Computed values

According to HSE06, Mg4As3P5 (space group P1) (remark: doubtful) has a directional harmonic mean hole mass ⟨1/m_h*⟩⁻¹ of 0.844 m_0. At the r2SCAN+D3(BJ) level, CaTaNO2 (space group I4/mcm) shows a directional harmonic mean hole mass ⟨1/m_h*⟩⁻¹ of 0.395 m_0. According to PBEsol, Al₂Ag₂S₃Te (space group C2) (remark: doubtful) has a directional harmonic mean hole mass ⟨1/m_h*⟩⁻¹ of 0.426 m_0. At the PBEsol level, Ga₂MgGeN₄ (space group Pmm2) shows a directional harmonic mean hole mass ⟨1/m_h*⟩⁻¹ of 1.227 m_0 and a median ħω of optical transitions of 6.994 eV. According to r2SCAN+SOC, half-Heusler IrTiAs (space group F4̄3m) has a directional harmonic mean hole mass ⟨1/m_h*⟩⁻¹ of 0.365 m_0. According to r2SCAN, CdZnMgS₂Se (space group Cc) has a directional harmonic mean hole mass ⟨1/m_h*⟩⁻¹ of 0.520 m_0, a median ħω of optical transitions of 6.532 eV and a ΔH_mix relative to Mg₂CdS₂Se (Cmc21) and Zn₂CdS₂Se (Cmc21) of 3.821 meV atom⁻¹. According to r2SCAN, IrRbTe₂ (space group R3̄m) (remark: doubtful) has a directional harmonic mean hole mass ⟨1/m_h*⟩⁻¹ of 1.110 m_0. At the PBEsol level, Bi3SbO2S4 (space group Cm) shows a directional harmonic mean hole mass ⟨1/m_h*⟩⁻¹ of 1.975 m_0 and a ΔH_mix relative to Bi₂OS₂ (C2/m) and Sb₂OS₂ (C2/m) of 16.36 meV atom⁻¹. According to r2SCAN, VNbSc₂O₈ (space group Amm2) (remark: doubtful) has a directional harmonic mean hole mass ⟨1/m_h*⟩⁻¹ of 2.262 m_0. According to HSE06, chalcopyrite CdGeAs2 (space group I-42d) has a directional harmonic mean hole mass ⟨1/m_h*⟩⁻¹ of 0.076 m_0. Experiment gives it a hole mass of 0.3 m_e (chalcopyrite, 300 K). According to r2SCAN, KNaGe2As2 (space group P3m1) has a directional harmonic mean hole mass ⟨1/m_h*⟩⁻¹ of 0.318 m_0. According to r2SCAN+rVV10, TaCsAsPO₈ (space group Cm) (remark: doubtful) has a directional harmonic mean hole mass ⟨1/m_h*⟩⁻¹ of 4.398 m_0. According to optB88-vdW, ScGeBiTe₄ (space group R3m) has a directional harmonic mean hole mass ⟨1/m_h*⟩⁻¹ of 0.202 m_0. According to AK13, Mg₂HgSeSTe (space group Cm) has a directional harmonic mean hole mass ⟨1/m_h*⟩⁻¹ of 0.406 m_0. According to r2SCAN+D3(BJ)-ATM, Zn₂Ba₂O₂SeTe (space group P3m1) has a directional harmonic mean hole mass ⟨1/m_h*⟩⁻¹ of 0.359 m_0. At the rVV10 level, a 2D slab of Ga₃In₃S₂Te₄ (space group Cm) (2 layers) shows a directional harmonic mean hole mass ⟨1/m_h*⟩⁻¹ of 1.206 m_0. According to PBEsol, HgCu₂SiS₃Se (space group Cm) has a directional harmonic mean hole mass ⟨1/m_h*⟩⁻¹ of 0.414 m_0, a G_H of 28.76 GPa, a VRH Young's modulus of 77.08 GPa, a Poisson's ratio (Voigt–Reuss–Hill average) of 0.340 and a longitudinal wave velocity of the polycrystalline aggregate of 4.586 km s⁻¹. At the r2SCAN+rVV10 level, Sn₂PbSe₂Te (space group P3m1) shows a directional harmonic mean hole mass ⟨1/m_h*⟩⁻¹ of 0.148 m_0. At the r2SCAN level, SnZrO₄ (space group I4₁md) shows a directional harmonic mean hole mass ⟨1/m_h*⟩⁻¹ of 1.771 m_0 and a ΔH_mix relative to SnO₂ (P42/mnm) and ZrO₂ (P42/mnm) of 34.59 meV atom⁻¹. At the rev-vdW-DF2 level, WMoS2Se2 (space group C2/m) shows a directional harmonic mean hole mass ⟨1/m_h*⟩⁻¹ of 1.032 m_0. At the rev-vdW-DF2 level, BiSeCl (space group Pnma) shows a directional harmonic mean hole mass ⟨1/m_h*⟩⁻¹ of 1.179 m_0. At the r2SCAN+rVV10 level, Al₄Se₃S₃ (space group Cm) shows a directional harmonic mean hole mass ⟨1/m_h*⟩⁻¹ of 0.820 m_0 and a ΔH_mix relative to Al₂S₃ (Cmc21) and Al₂Se₃ (Cmc21) of 14.34 meV atom⁻¹. According to PBEsol+D3(BJ), a 2D slab of AgSCO₃F₃ (space group R3̄) (1 layer) has a directional harmonic mean hole mass ⟨1/m_h*⟩⁻¹ of 1.609 m_0. According to r2SCAN+D3(BJ), PtSrO₃ (space group R3̄) has a directional harmonic mean hole mass ⟨1/m_h*⟩⁻¹ of 3.762 m_0. According to vdW-DF-C09, Ta₂Cd₃ZnN₆ (space group C2/m) has a directional harmonic mean hole mass ⟨1/m_h*⟩⁻¹ of 0.542 m_0. At the PBEsol level, Hg₂Ba₄AsP₃ (space group Cm) (remark: doubtful: the gap is so narrow that the bands may be inverted) shows a directional harmonic mean hole mass ⟨1/m_h*⟩⁻¹ of 0.244 m_0. At the PBEsol level, AgBSe₂ (space group I4̄2d) (remark: doubtful) shows a directional harmonic mean hole mass ⟨1/m_h*⟩⁻¹ of 0.327 m_0. At the PBEsol+D3(BJ) level, CdSbO₂F (space group P2₁/m) shows a directional harmonic mean hole mass ⟨1/m_h*⟩⁻¹ of 0.815 m_0. According to r2SCAN+rVV10, a sheet of SnGeSTe (space group Pm) (2 layers) has a directional harmonic mean hole mass ⟨1/m_h*⟩⁻¹ of 0.212 m_0. At the PBEsol level, Pb₅S₄Te (space group Immm) (remark: doubtful: the gap is so narrow that the bands may be inverted) shows a directional harmonic mean hole mass ⟨1/m_h*⟩⁻¹ of 0.113 m_0. At the HISS level, TlCdCsCl₆ (space group P312) (remark: doubtful) shows a directional harmonic mean hole mass ⟨1/m_h*⟩⁻¹ of 3.704 m_0. At the OFR2 level, Y₂SrO₄ (space group Fd3̄m) shows a directional harmonic mean hole mass ⟨1/m_h*⟩⁻¹ of 1.524 m_0.